GdFe2B2 (I4/mmm) by rev-vdW-DF2+U+SOC -> net spin moment 1.6 Bohr magnetons per atom
NpOs2Si2 (I4/mmm) by PBEsol -> density of states N(E) averaged over approximately EF ± 0.2 eV 2.087 states/eV per atom, spin polarization P close to the Fermi level 72.60 %, largest on-site spin moment 3.256 μ_B
BaSr2Hf3O9 (P4/mmm), neutral Hf monovacancy (site 2 of 2), supercell size: 30 atoms, reference: pure elements by PET-OMat-S (machine-learned potential) -> ΔEf 16.8 eV
NiAs-type SnCu (P63/mmc), As substituting for Cu, 1 in 16 by HSE06 -> density of states N(E) averaged over approximately EF ± 0.4 eV 0.308 states/eV per atom
CsRb2Ag3As2 (R-3m), neutral Rb antisite on the Cs site, supercell size: 32 atoms, reference: pure elements by PBEsol -> ΔEf 0.2 eV
Ba2VS4 (I4/mmm) by PBEsol -> calculated band gap 0.0 eV
Ba2AuCu(11-20) surface (R3m), thickness t = 11.4 Å by PBEsol -> density of states N(E) averaged over approximately EF ± 0.2 eV 0.710 states/eV per atom
Ti2NbAl5(1 0 0) surface (I4/mmm), thickness t = 5.9 Å by HSE06 -> vacuum work function 4.4 eV
Sn2SeSO10 (C2) by PBEsol -> average ε∞ 3.374, zero-frequency electronic refractive index (directional average) 1.837
AgCuInGaSe4 (I-4), Zn on the In site, 1/4 substitution by HSE06 (remark: doubtful: it includes the strain energy of another functional's geometry) -> substitution energy 0.7 eV
Y6VO12 (R-3), neutral Y monovacancy, supercell size: 38 atoms by r2SCAN (remark: doubtful) -> density of states N(E) averaged over approximately EF ± 0.4 eV 0.129 states/eV per atom, M_tot per cell 5 μ_B, largest on-site spin moment 0.724 μ_B
LaPd3In2 (P63/mmc) by PBEsol -> bulk modulus 108 GPa